When RuIrGa$_{2}$ in P4/mmm, no. 123 is calculated with PET-MAD-S 1.6 (machine-learned potential), the volume per atom is 13.6 Å³/atom.
We ran PBEsol on TaNbCu3Al3 in P4mm (biaxial ε_∥ = +3%, (001) plane) and found that its density of states N(E) averaged over approximately E$_{F}$ ± 0.2 eV is 0.548 states/eV per atom, its strain energy E$_{s}$ is 15.56 meV per atom and its avg. in-plane stress (+ = tension) is 5.321 GPa.
We ran TM on Au5AgZn in P4/mmm and found that its density of states N(E) averaged over approximately E$_{F}$ ± 0.2 eV is 0.270 states/eV per atom.
When Li$_{2}$MgSiSe$_{3}$S in P1, no. 1 is calculated with PBEsol, the hole conductivity effective mass (directional harmonic mean) is 1.048 mₑ, the VRH shear modulus G is 14.22 GPa, the E$_{Hill}$ is 37.84 GPa, the ν (Hill average) is 0.330 and the polycrystalline P-wave velocity is 4.263 km s⁻¹.